DFT results

Calculations on Pd5PtBi2 [Pbam] with r2SCAN yield an average QTAIM atomic volume of Pd of 16.5 Å³, an average QTAIM atomic volume of Pt of 19.0 Å³ and an average QTAIM atomic volume of Bi of 18.5 Å³. Calculations on WMo2 intermetallic [Fmmm, orthorhombic] with r2SCAN yield an average QTAIM atomic volume of W of 16.4 Å³ and an average QTAIM atomic volume of Mo of 15.4 Å³. Calculations on LaAgSe2 (lanthanum silver selenide) [P21/c, monoclinic] with r2SCAN+rVV10 yield an average QTAIM atomic volume of Ag of 19.7 Å³, an average QTAIM atomic volume of La of 21.7 Å³ and an average QTAIM atomic volume of Se of 29.1 Å³. Calculations on CaAgSb2 (calcium silver antimonide) [P4/nmm, tetragonal] with r2SCAN+rVV10 yield an average QTAIM atomic volume of Ca of 14.3 Å³, an average QTAIM atomic volume of Ag of 20.9 Å³ and an average QTAIM atomic volume of Sb of 32.6 Å³. With r2SCAN, we obtain for TiNi2Ir intermetallic [P4/mmm, tetragonal] an average QTAIM atomic volume of Ti of 8.6 Å³, an average QTAIM atomic volume of Ni of 11.6 Å³ and an average QTAIM atomic volume of Ir of 18.1 Å³. With r2SCAN, we obtain for YMnAlS4 (yttrium manganese aluminum sulfide) [Imma, orthorhombic] an average QTAIM atomic volume of Y of 13.9 Å³, an average QTAIM atomic volume of Mn of 11.8 Å³, an average QTAIM atomic volume of Al of 5.7 Å³ and an average QTAIM atomic volume of S of 29.6 Å³. With r2SCAN, we obtain for Ca2Ni2Ge [Fdd2] an average QTAIM atomic volume of Ca of 14.3 Å³, an average QTAIM atomic volume of Ni of 20.8 Å³ and an average QTAIM atomic volume of Ge of 25.0 Å³. With r2SCAN, we obtain for La2Zn17 intermetallic [R-3m, rhombohedral] an average QTAIM atomic volume of La of 22.2 Å³ and an average QTAIM atomic volume of Zn of 15.6 Å³. Calculations on MgGa4Al intermetallic [P6/mmm, hexagonal] with r2SCAN yield an average QTAIM atomic volume of Mg of 6.5 Å³, an average QTAIM atomic volume of Ga of 20.6 Å³ and an average QTAIM atomic volume of Al of 16.7 Å³. Calculations on Y2NiFeO6 (yttrium nickel iron oxide) [P21/c, monoclinic] with r2SCAN+U yield an average QTAIM atomic volume of Y of 11.9 Å³, an average QTAIM atomic volume of Ni of 7.9 Å³, an average QTAIM atomic volume of Fe of 7.0 Å³ and an average QTAIM atomic volume of O of 11.9 Å³. With r2SCAN, we obtain for Heusler Pd2ZrAl [Fm-3m, cubic] an average QTAIM atomic volume of Pd of 21.3 Å³, an average QTAIM atomic volume of Zr of 12.9 Å³ and an average QTAIM atomic volume of Al of 10.6 Å³. Calculations on CaNi2Ge (calcium nickel germanide) [P63/mmc, hexagonal] with r2SCAN yield an average QTAIM atomic volume of Ca of 14.5 Å³, an average QTAIM atomic volume of Ni of 17.0 Å³ and an average QTAIM atomic volume of Ge of 21.2 Å³. With r2SCAN+rVV10, we obtain for C3H4LiN7O [P-1, triclinic] an average QTAIM atomic volume of Li of 3.2 Å³, an average QTAIM atomic volume of C of 7.2 Å³, an average QTAIM atomic volume of O of 20.1 Å³, an average QTAIM atomic volume of N of 13.5 Å³ and an average QTAIM atomic volume of H of 3.3 Å³. With r2SCAN, we obtain for Cm4SiS3 [I4/mmm, tetragonal] a mean atomic basin volume of curium from Bader analysis of 20.7 Å³, an average QTAIM atomic volume of Si of 28.8 Å³ and an average QTAIM atomic volume of S of 25.4 Å³. Calculations on LiAgCeCl6 (lithium silver cerium chloride) [P-31c, trigonal] with r2SCAN+rVV10 yield an average QTAIM atomic volume of Li of 3.6 Å³, an average QTAIM atomic volume of Ag of 18.9 Å³, an average QTAIM atomic volume of Ce of 17.7 Å³ and an average QTAIM atomic volume of Cl of 29.9 Å³. With r2SCAN+U, we obtain for K2FeO4 (potassium iron oxide) [Pnma, orthorhombic] an average QTAIM atomic volume of K of 18.9 Å³, an average QTAIM atomic volume of Fe of 7.4 Å³ and an average QTAIM atomic volume of O of 17.1 Å³. With r2SCAN, we obtain for Y3RuZn intermetallic [Fmmm, orthorhombic] an average QTAIM atomic volume of Y of 18.6 Å³, an average QTAIM atomic volume of Ru of 32.0 Å³ and an average QTAIM atomic volume of Zn of 31.3 Å³. Calculations on CsCdNpI6 (cesium cadmium neptunium iodide) [C2, monoclinic] with r2SCAN+U yield an average QTAIM atomic volume of Cs of 42.1 Å³, an average QTAIM atomic volume of Cd of 19.1 Å³, an average QTAIM atomic volume of Np of 23.8 Å³ and an average QTAIM atomic volume of I of 54.0 Å³. Calculations on Ba2SrIr3O12 [Cm] with r2SCAN yield an average QTAIM atomic volume of Ba of 24.6 Å³, an average QTAIM atomic volume of Sr of 15.8 Å³, an average QTAIM atomic volume of Ir of 10.8 Å³ and an average QTAIM atomic volume of O of 12.6 Å³. With r2SCAN+rVV10, we obtain for NaGe3As3 [Pmc21] an average QTAIM atomic volume of Na of 10.4 Å³, an average QTAIM atomic volume of Ge of 22.2 Å³ and an average QTAIM atomic volume of As of 30.7 Å³. Calculations on Li3CaMnN3 (lithium calcium manganese nitride) [R-3, rhombohedral] with r2SCAN yield an average QTAIM atomic volume of Li of 3.0 Å³, an average QTAIM atomic volume of Ca of 12.4 Å³, an average QTAIM atomic volume of Mn of 10.1 Å³ and an average QTAIM atomic volume of N of 18.2 Å³. Calculations on RhAg2Au8 intermetallic [C2/m, monoclinic] with r2SCAN yield an average QTAIM atomic volume of Rh of 15.9 Å³, an average QTAIM atomic volume of Ag of 14.9 Å³ and an average QTAIM atomic volume of Au of 17.8 Å³. With r2SCAN+rVV10, we obtain for LaPTe [P21/m] an average QTAIM atomic volume of La of 21.7 Å³, an average QTAIM atomic volume of P of 24.5 Å³ and an average QTAIM atomic volume of Te of 36.0 Å³. With r2SCAN, we obtain for Zr5Rh6Zn intermetallic [Immm, orthorhombic] an average QTAIM atomic volume of Zr of 13.1 Å³, an average QTAIM atomic volume of Rh of 20.8 Å³ and an average QTAIM atomic volume of Zn of 13.6 Å³.